First-principles data

compound	case	theory	distance from Mn to O (the 2 nearest O) [Å]	stretching force constant between Mn and O (the 2 nearest O) [eV/Å²]	distance from Mn to O (the 3rd to 4th nearest O) [Å]	stretching force constant between Mn and O (the 3rd to 4th nearest O) [eV/Å²]
ZnO	Mn substitutional on Zn, defect charge +1, spin magnetic moment 4 μ_B	r2SCAN meta-GGA	1.90	6.7	1.93	5.0